compound & case & method & remark & initial-state W 4f binding-energy shift (relative to the mean line inside the electrode) [eV] \\
\hline
amorphous HfO2 between W(110) electrodes & model's only W atom bonded to nine W, one Hf and one O in the electrode in a stack & PBEsol on r2SCAN geometries & atoms' shifts narrowly missed their lab check; one small model of the interface; the stack has a lower, rebuilt form & -0.11 \\